Simulation summary

gas-phase reaction WCl5 + SiH(NH2)3 → WHCl4 + SiCl(NH2)3, second reactant: a molecular model of a hydride on nitride; surface modeled: silicon nitride by ωB97X-D3(BJ) (remark: another of the model's groups binds in the highest saddle, which may lie too low) -> activation entropy at 298 K and 1 bar (from separated reactants, doublet path) -210.3 J/(mol K), zero-point contribution to the activation enthalpy (from separated reactants, doublet path) 15.1 kJ/mol
metathesis reaction SiHCl3 + Al(C2H5)3 → SiHCl2CH2CH3 + Al(C2H5)2Cl in the gas phase by ωB97X-D3(BJ) -> activation entropy at 298 K and 1 bar (from separated reactants, singlet path) -205.0 J/(mol K), zero-point contribution to the activation enthalpy (from separated reactants, singlet path) 9.3 kJ/mol